Calculations on orthorhombic OsP2 (001)/orthorhombic Ta3N5 (001) with r2SCAN+rVV10 yield a work of separation of 2.39 J/m², a shortest distance across of 1.74 Å and an interface dipole of 1.72 eV.

Calculations on hexagonal Ta5N6 (10-10)/tetragonal Ba2OTe (001) with r2SCAN+rVV10 yield a shortest distance across of 2.76 Å and an interface dipole of 1.14 eV.

With r2SCAN+rVV10 with HSE06 band edges, we obtain for an orthorhombic ZrPtGe (001) contact to rhombohedral KLuS2 (0001) (remark: this method failed a lab check: a barrier's change between two metals on one substrate) an electron barrier of 3.00 eV and a hole barrier of 0.279 eV.

With r2SCAN with HSE06 band edges, we obtain for the Ho/InGaAs2 (001) interface (remark: this method failed a lab check: a barrier's change between two contacts on one III–V crystal; this method failed a lab check: a barrier's change between two nitrides or other such compounds on Si or Ge; 4f levels left out) an electron barrier of -0.492 eV and a hole barrier of 1.01 eV.